DFT results

tetragonal RhIrAl2 (P4/mmm) / r2SCAN meta-GGA / zz component of the Rh electric-field-gradient tensor in its principal axis system 0.83 ×10²¹ V/m² / asymmetry parameter of the electric field gradient at Rh 0.00 / zz component of the Al electric-field-gradient tensor in its principal axis system -0.02 ×10²¹ V/m²
monoclinic K3CdF6 (P21/c) / r2SCAN meta-GGA / zz component of the Cd electric-field-gradient tensor in its principal axis system -2.01 ×10²¹ V/m² / asymmetry parameter of the electric field gradient at Cd 0.55
orthorhombic YFeB14 (Imma) / r2SCAN meta-GGA / zz component of the Y electric-field-gradient tensor in its principal axis system 7.51 ×10²¹ V/m² / asymmetry parameter of the electric field gradient at Y 0.74 / zz component of the Fe electric-field-gradient tensor in its principal axis system 2.35 ×10²¹ V/m² / asymmetry parameter of the electric field gradient at Fe 0.11
hexagonal La3NiAl3Sn2 (P-62m) / r2SCAN meta-GGA / zz component of the Sn electric-field-gradient tensor in its principal axis system -20.9 ×10²¹ V/m² / asymmetry parameter of the electric field gradient at Sn 0.00
tetragonal CaMg6MnO8 (P4/mmm) / r2SCAN+U / zz component of the Ca electric-field-gradient tensor in its principal axis system 2.33 ×10²¹ V/m² / asymmetry parameter of the electric field gradient at Ca 0.00 / abs(C_Q) for Ca 2.30 MHz / maximum calcium nuclear quadrupole resonance (NQR) frequency 0.492 MHz / zz component of the Mn electric-field-gradient tensor in its principal axis system -3.47 ×10²¹ V/m² / asymmetry parameter of the electric field gradient at Mn 0.00
orthorhombic C5H10ClNO (P212121) / r2SCAN+rVV10 / zz component of the O electric-field-gradient tensor in its principal axis system 12.7 ×10²¹ V/m² / asymmetry parameter of the electric field gradient at O 0.12 / abs(C_Q) for O 7.87 MHz / maximum oxygen nuclear quadrupole resonance (NQR) frequency 2.36 MHz / zz component of the N electric-field-gradient tensor in its principal axis system -5.75 ×10²¹ V/m² / asymmetry parameter of the electric field gradient at N 0.06
KLiCeBr5 (C2/c) / r2SCAN+U / zz component of the K electric-field-gradient tensor in its principal axis system 1.89 ×10²¹ V/m² / asymmetry parameter of the electric field gradient at K 0.37 / abs(C_Q) for K 2.76 MHz / maximum potassium nuclear quadrupole resonance (NQR) frequency 1.41 MHz / zz component of the Li electric-field-gradient tensor in its principal axis system 0.024 ×10²¹ V/m² / asymmetry parameter of the electric field gradient at Li 0.39
Ruddlesden-Popper Sr3Fe2O6 / r2SCAN+U / zz component of the Fe electric-field-gradient tensor in its principal axis system 3.77 ×10²¹ V/m² / asymmetry parameter of the electric field gradient at Fe 0.00
orthorhombic LaCoGe (Pnma) / r2SCAN meta-GGA / zz component of the La electric-field-gradient tensor in its principal axis system -12.5 ×10²¹ V/m² / asymmetry parameter of the electric field gradient at La 0.85 / abs(C_Q) for La 62.2 MHz / maximum lanthanum nuclear quadrupole resonance (NQR) frequency 12.3 MHz / zz component of the Co electric-field-gradient tensor in its principal axis system 4.42 ×10²¹ V/m² / asymmetry parameter of the electric field gradient at Co 0.51
tetragonal BeIn2S4 (I-42m) / r2SCAN meta-GGA / zz component of the Be electric-field-gradient tensor in its principal axis system 0.036 ×10²¹ V/m² / asymmetry parameter of the electric field gradient at Be 0.00 / abs(C_Q) for Be 0.046 MHz / maximum beryllium nuclear quadrupole resonance (NQR) frequency 0.023 MHz / zz component of the In electric-field-gradient tensor in its principal axis system 1.06 ×10²¹ V/m² / asymmetry parameter of the electric field gradient at In 0.00
tetragonal FeIr5In4 (P4/mmm) / r2SCAN meta-GGA / zz component of the Fe electric-field-gradient tensor in its principal axis system 2.17 ×10²¹ V/m² / asymmetry parameter of the electric field gradient at Fe 0.00
orthorhombic In2CrWO8 (Cmmm) / r2SCAN+U / zz component of the In electric-field-gradient tensor in its principal axis system 7.82 ×10²¹ V/m² / asymmetry parameter of the electric field gradient at In 0.03 / abs(C_Q) for In 146 MHz / maximum indium nuclear quadrupole resonance (NQR) frequency 24.3 MHz / zz component of the Cr electric-field-gradient tensor in its principal axis system 10.7 ×10²¹ V/m² / asymmetry parameter of the electric field gradient at Cr 0.36
trigonal Sr3ScTa2O9 (P-3m1) / r2SCAN meta-GGA / zz component of the Sc electric-field-gradient tensor in its principal axis system -0.32 ×10²¹ V/m² / asymmetry parameter of the electric field gradient at Sc 0.00 / abs(C_Q) for Sc 1.72 MHz / maximum scandium nuclear quadrupole resonance (NQR) frequency 0.368 MHz / zz component of the Ta electric-field-gradient tensor in its principal axis system 0.97 ×10²¹ V/m² / asymmetry parameter of the electric field gradient at Ta 0.00
LiEuBr4 (I41/a) / r2SCAN+rVV10 / zz component of the Li electric-field-gradient tensor in its principal axis system 0.07 ×10²¹ V/m² / asymmetry parameter of the electric field gradient at Li 0.00 / abs(C_Q) for Li 0.064 MHz / maximum lithium nuclear quadrupole resonance (NQR) frequency 0.032 MHz / zz component of the Br electric-field-gradient tensor in its principal axis system -9.75 ×10²¹ V/m² / asymmetry parameter of the electric field gradient at Br 0.63
tetragonal CrPdPt6 (P4/mmm) / r2SCAN meta-GGA / zz component of the Cr electric-field-gradient tensor in its principal axis system 1.97 ×10²¹ V/m² / asymmetry parameter of the electric field gradient at Cr 0.00 / abs(C_Q) for Cr 7.13 MHz / maximum chromium nuclear quadrupole resonance (NQR) frequency 3.57 MHz / zz component of the Pd electric-field-gradient tensor in its principal axis system -2.49 ×10²¹ V/m² / asymmetry parameter of the electric field gradient at Pd 0.00
monoclinic NaCeP2Se6 (P21/c) / r2SCAN+rVV10 / zz component of the Na electric-field-gradient tensor in its principal axis system 0.42 ×10²¹ V/m² / asymmetry parameter of the electric field gradient at Na 0.70 / abs(C_Q) for Na 1.05 MHz / maximum sodium nuclear quadrupole resonance (NQR) frequency 0.567 MHz
hexagonal Y3Rh2In3 (P-62m) / r2SCAN meta-GGA / zz component of the Y electric-field-gradient tensor in its principal axis system 6.46 ×10²¹ V/m² / asymmetry parameter of the electric field gradient at Y 0.28 / zz component of the Rh electric-field-gradient tensor in its principal axis system 12.2 ×10²¹ V/m² / asymmetry parameter of the electric field gradient at Rh 0.00 / zz component of the In electric-field-gradient tensor in its principal axis system -10.2 ×10²¹ V/m² / asymmetry parameter of the electric field gradient at In 0.69
cubic Fe2Pd (Fd-3m) / r2SCAN meta-GGA / zz component of the Fe electric-field-gradient tensor in its principal axis system -8.75 ×10²¹ V/m² / asymmetry parameter of the electric field gradient at Fe 0.00 / zz component of the Pd electric-field-gradient tensor in its principal axis system 0.00 ×10²¹ V/m²
Sr2Rh3Cu (R-3m) / r2SCAN meta-GGA / zz component of the Sr electric-field-gradient tensor in its principal axis system -0.86 ×10²¹ V/m² / asymmetry parameter of the electric field gradient at Sr 0.00 / abs(C_Q) for Sr 6.38 MHz / maximum strontium nuclear quadrupole resonance (NQR) frequency 1.06 MHz / zz component of the Rh electric-field-gradient tensor in its principal axis system 5.64 ×10²¹ V/m² / asymmetry parameter of the electric field gradient at Rh 0.55
orthorhombic Y2NiRh (Amm2) / r2SCAN meta-GGA / zz component of the Ni electric-field-gradient tensor in its principal axis system 3.36 ×10²¹ V/m² / asymmetry parameter of the electric field gradient at Ni 0.15 / abs(C_Q) for Ni 13.2 MHz / maximum nickel nuclear quadrupole resonance (NQR) frequency 6.61 MHz / zz component of the Rh electric-field-gradient tensor in its principal axis system 5.08 ×10²¹ V/m² / asymmetry parameter of the electric field gradient at Rh 0.45
Fe3NiAs8 (P2/m) / r2SCAN meta-GGA / zz component of the Ni electric-field-gradient tensor in its principal axis system -2.36 ×10²¹ V/m² / asymmetry parameter of the electric field gradient at Ni 0.62 / abs(C_Q) for Ni 9.26 MHz / maximum nickel nuclear quadrupole resonance (NQR) frequency 4.91 MHz
Ta2NbZn (P4/mmm) / r2SCAN meta-GGA / zz component of the Ta electric-field-gradient tensor in its principal axis system 4.08 ×10²¹ V/m² / asymmetry parameter of the electric field gradient at Ta 0.00 / abs(C_Q) for Ta 313 MHz / maximum tantalum nuclear quadrupole resonance (NQR) frequency 67.0 MHz / zz component of the Nb electric-field-gradient tensor in its principal axis system 5.07 ×10²¹ V/m² / asymmetry parameter of the electric field gradient at Nb 0.00
monoclinic Ca2CoNbO6 (P21/c) / r2SCAN+U / zz component of the Ca electric-field-gradient tensor in its principal axis system -1.99 ×10²¹ V/m² / asymmetry parameter of the electric field gradient at Ca 0.62 / abs(C_Q) for Ca 1.96 MHz / maximum calcium nuclear quadrupole resonance (NQR) frequency 0.404 MHz / zz component of the Co electric-field-gradient tensor in its principal axis system -0.30 ×10²¹ V/m² / asymmetry parameter of the electric field gradient at Co 0.26
monoclinic FeAsSe (P21/c) / r2SCAN meta-GGA / zz component of the Fe electric-field-gradient tensor in its principal axis system -5.51 ×10²¹ V/m² / asymmetry parameter of the electric field gradient at Fe 0.28 / zz component of the As electric-field-gradient tensor in its principal axis system 24.1 ×10²¹ V/m² / asymmetry parameter of the electric field gradient at As 0.28 / abs(C_Q) for As 182 MHz / maximum arsenic nuclear quadrupole resonance (NQR) frequency 92.0 MHz